First-principles data

When BeAl2P2S (space group P-6m2, #187) is calculated with DFT-PBE, the lowest optical phonon at the zone centre (negative if imaginary) is -67.44 cm⁻¹.
When SrHCl (space group P6_3/mmc, #194) is calculated with PET-OMAD-S (machine-learned potential), the bulk modulus is 41 GPa.
We ran SevenNet-0 (machine-learned potential) on K4HBr3 (space group P4/mmm) and found that its elastic constant C44 is 6.45 GPa.
When PrNi10Ge2 (space group P4/nmm) is calculated with DFT-PBE, the formation energy is -0.28 eV per atom.